* L12 Zn3Ti: DFT-r2SCAN density 6.95 g/cm^3, cohesive energy 2.50 eV atom⁻¹, density of states at the Fermi energy 0.623 per eV per atom
* MnC6O2N10H8 (space group Aea2): r²SCAN+rVV10 rigidity modulus 14 GPa, modulus of elasticity 37 GPa
* Mg-Ni-Al compound MgNiAl5 (space group P4/mmm): DFT-r2SCAN volume per atom 16.1 Å³ per atom
* cesium samarium antimonide Cs3SmSb2 (space group Ibam): DFT-HSE06 (remark: 4f levels left out) calculated minimum direct band gap 1.43 eV, calculated electronic band gap Eg with SOC included 1.39 eV
* Ga7Ge2 (space group C2/m): DFT-r2SCAN volume per atom 20.1 Å³ per atom
* yttrium nickel hafnium nitride YNiHfN3 (space group C2/m): DFT-r2SCAN volume per atom 11.4 Å³ per atom
* Cu2SiSeS2 (space group Imm2): DFT-r2SCAN magnetic moment 0.00 μB/atom
* ZnIr2S5 (space group P21/m): r²SCAN+rVV10 heat of formation -0.60 eV atom⁻¹
* Zr-Mn-Rh-Ga compound ZrMn3Rh4Ga2 (space group R-3m): DFT-r2SCAN maximum local magnetic moment 3.94 μ_B, volume magnetization μ0M 0.43 T, abs((N_↑ − N_↓)/(N_↑ + N_↓)) at EF 48 %, energy by which FM order is favored over the best competing order -61 meV per magnetic atom
* BiTlTeSe (space group R-3m): r²SCAN+rVV10 rigidity modulus 21 GPa, modulus of elasticity 54 GPa
* yttrium molybdenum nitride YMo2N3 (space group I-4m2): DFT-r2SCAN density 6.77 g/cm^3, ΔE vs. competing phases 239 meV per atom, cohesive energy 5.77 eV atom⁻¹, density of states at the Fermi energy 0.43 per eV per atom
* Ba3Sn3Bi4 (space group P2/m): DFT-r2SCAN heat of formation -0.67 eV atom⁻¹